Computed values

r²SCAN+rVV10 run on Hf5ZrN6 in P2/m finished: density of states within about 0.4 eV of the Fermi energy = 0.282 states/eV per atom
TPSS run on Ge3C in #156, neutral vacancy on the carbon sublattice, 36-atom cell finished: density of states within about 0.4 eV of the Fermi energy = 0.206 states/eV per atom
PBE run on NiPd2PtSi3Ge in #6 finished: density of states within about 0.4 eV of the Fermi energy = 0.274 states/eV per atom
PBEsol run on PdSbSe in #198, sulfur substituting for selenium, 1 in 8 finished: density of states within about 0.4 eV of the Fermi energy = 0.392 states/eV per atom
PBEsol run on Au-Cu-Sn-Bi compound Au3Cu3Sn5Bi in #156, silver substituting for gold (site 2 of 3), 11.1% Ag finished: density of states within about 0.4 eV of the Fermi energy = 0.360 states/eV per atom
r²SCAN run on Rh-Co compound RhCo in #166, neutral cobalt antisite on the rhodium site, 32-atom cell finished: density of states within about 0.4 eV of the Fermi energy = 1.024 states/eV per atom, spin polarization ratio near the Fermi energy = -58.50 %, net magnetic moment of the simulation cell (spin only) = 45.24 μB, maximum local spin moment = 2.146 μB
r²SCAN+rVV10 run on thorium ruthenium germanide ThRu2Ge2 in #139, silicon substituting for germanium, 1 in 10 finished: density of states within about 0.4 eV of the Fermi energy = 0.433 states/eV per atom
r²SCAN+rVV10 run on GaAl5N3As3 in P3m1, Hg substituting for Al (site 5 of 5), 20% Hg finished: density of states within about 0.4 eV of the Fermi energy = 0.160 states/eV per atom
PBEsol run on tetragonal FeZr2 finished: density of states within about 0.4 eV of the Fermi energy = 1.096 states/eV per atom
PBEsol run on cubic Laves phase Ir2Sr finished: density of states within about 0.4 eV of the Fermi energy = 1.004 states/eV per atom
PBE+D3(BJ) run on MoNbSSe3 in #156, arsenic substituting for selenium (site 1 of 3), 1 in 12 (remark: doubtful) finished: density of states within about 0.4 eV of the Fermi energy = 0.542 states/eV per atom
r²SCAN run on Mo4SSeTe6, 2D form finished: density of states within about 0.4 eV of the Fermi energy = 0.299 states/eV per atom
r²SCAN+rVV10 run on FeCo2PtNi4 in P-4m2, neutral Pt-on-Fe antisite, 32-atom cell finished: density of states within about 0.4 eV of the Fermi energy = 0.829 states/eV per atom, spin polarization ratio near the Fermi energy = -65.04 %, net magnetic moment of the simulation cell (spin only) = 37.49 μB, maximum local spin moment = 2.990 μB
PBEsol run on Ti-Ta-Ru-Al compound TiTaRu2Al2 in #25, cobalt substituting for ruthenium (next to 4 Al and 4 Ti), 12.5% Co finished: density of states within about 0.4 eV of the Fermi energy = 0.564 states/eV per atom
PBEsol run on cobalt nickel boride CoNiB2 in #38 finished: density of states within about 0.4 eV of the Fermi energy = 0.476 states/eV per atom, Hill-averaged shear modulus GH = 140.3 GPa, E_Hill = 364.8 GPa, ν (Hill average) = 0.300
PBEsol run on orthorhombic molybdenum digermanide, silicon substituting for germanium (10-fold site), 12.5% Si finished: density of states within about 0.4 eV of the Fermi energy = 0.140 states/eV per atom
LDA run on hafnium zirconium tin selenide HfZr2SnSe8 in #12 finished: density of states within about 0.4 eV of the Fermi energy = 0.195 states/eV per atom
r²SCAN run on Pt4Ni2CuAgAl8 in Imm2 finished: density of states within about 0.4 eV of the Fermi energy = 0.271 states/eV per atom, ΔE_mix vs. Amm2 Pt2NiCuAl4 and Amm2 Pt2NiAgAl4 = 7.220 meV atom⁻¹
LAK run on rutile-type ruthenium oxide, phosphorus substituting for oxygen, 1 in 16 finished: density of states within about 0.4 eV of the Fermi energy = 0.581 states/eV per atom
LDA run on C49 hafnium disilicide in #63, germanium substituting for silicon (next to 4 Hf and 4 Si), 5% Ge finished: density of states within about 0.4 eV of the Fermi energy = 0.251 states/eV per atom
LDA run on SnGe2 in P3m1, As substituting for Ge (next to 3 Ge and 1 Sn), 1 in 16 finished: density of states within about 0.4 eV of the Fermi energy = 0.132 states/eV per atom
LDA run on nickel trialuminide in #166, cadmium substituting for aluminum (3-fold site), 16.7% Cd finished: density of states within about 0.4 eV of the Fermi energy = 0.438 states/eV per atom
LDA (VWN) run on Co-Pt-Ni compound CoPt2Ni in #65 finished: density of states within about 0.4 eV of the Fermi energy = 1.368 states/eV per atom, spin polarization ratio near the Fermi energy = -40.55 %, maximum local spin moment = 1.841 μB
PBEsol run on rhodium(IV) oxide in #136 finished: density of states within about 0.4 eV of the Fermi energy = 0.559 states/eV per atom
PBEsol run on tungsten molybdenum carbide WMoC in #18 finished: density of states within about 0.4 eV of the Fermi energy = 0.514 states/eV per atom
PBEsol run on tantalum tungsten carbide Ta2WC3 in #11 finished: density of states within about 0.4 eV of the Fermi energy = 0.383 states/eV per atom
PBEsol run on HfZr in R-3m, neutral Hf vacancy, 32-atom cell finished: density of states within about 0.4 eV of the Fermi energy = 1.399 states/eV per atom
PBEsol run on Na2FeZnAs2 in P-4m2, neutral Fe vacancy, 24-atom cell (remark: not the ground state) finished: density of states within about 0.4 eV of the Fermi energy = 0.521 states/eV per atom, spin polarization ratio near the Fermi energy = -47.51 %, net magnetic moment of the simulation cell (spin only) = 9.514 μB, maximum local spin moment = 2.660 μB
PBE+D3(BJ) run on titanium tin selenide TiSn2Se6 in #148, neutral tin antisite on the selenium site, 36-atom cell finished: density of states within about 0.4 eV of the Fermi energy = 0.343 states/eV per atom
PBEsol run on Y-Hf-Co-Hg compound Y3Hf3CoHg2 in #38 finished: density of states within about 0.4 eV of the Fermi energy = 1.154 states/eV per atom
optB86b-vdW run on Sn3Si3Ge2 in #1 finished: density of states within about 0.4 eV of the Fermi energy = 0.283 states/eV per atom
PBEsol run on Zr-Cu-Pb compound Zr5CuPb3 in #193, nickel substituting for copper, 1 in 4 finished: density of states within about 0.4 eV of the Fermi energy = 0.807 states/eV per atom